h-boron nitride, silicon-carbon pair (SiB–CB), at the measured lattice, charge +1, spin 1/2, about C1 symmetry, nucleus: B with 3 N at 1.43 to 1.46 Å, 2.64 Å from the atom with the most spin / DFT-HSE06 (remark: in a test radical the isotropic part was over 25% off the all-electron value) / A(¹¹B) principal value (smallest in magnitude): -0.82 MHz / intermediate-magnitude principal value of the ¹¹B hyperfine tensor: -1.38 MHz / largest-magnitude principal value of the ¹¹B hyperfine tensor: -3.12 MHz / core-polarization correction to the ¹¹B Fermi-contact hyperfine coupling: -0.51 MHz